DFT results

With DFT (r2SCAN), we obtain for TmPd6Si4 (space group #187) a modulus of elasticity in shear of 57 GPa and a Young's modulus of 153 GPa.

Calculations on MnP-type SnPd with DFT (r2SCAN) yield a modulus of elasticity in shear of 40 GPa and a Young's modulus of 106 GPa.

Calculations on SrHfSb2 (space group R-3m) with r2SCAN+rVV10 yield a modulus of elasticity in shear of 35 GPa and a Young's modulus of 87 GPa.

With DFT (r2SCAN), we obtain for Al$_2$Co$_{15}$Pr$_2$ (space group R-3m, No. 166) a modulus of elasticity in shear of 51 GPa and a Young's modulus of 138 GPa.

With DFT (r2SCAN), we obtain for AgZrSc$_2$ (space group P4/mmm, No. 123) a modulus of elasticity in shear of 35 GPa and a Young's modulus of 92 GPa.

With DFT (r2SCAN), we obtain for Fe3Pt4Ag (space group P4/mmm) a modulus of elasticity in shear of 68 GPa and a Young's modulus of 183 GPa.

Calculations on Zn$_2$SiSe$_4$ (space group I-42m, No. 121) with r2SCAN+rVV10 yield a modulus of elasticity in shear of 25 GPa and a Young's modulus of 64 GPa.

Calculations on Cu$_2$ThGe$_2$ (space group C2/m, No. 12) with DFT (r2SCAN) yield a modulus of elasticity in shear of 66 GPa and a Young's modulus of 168 GPa.